At the PW91 level, TlPbI3 in Pm-3m (at 2 GPa) shows a directional harmonic mean hole mass ⟨1/m_h*⟩⁻¹ of 0.075 mₑ.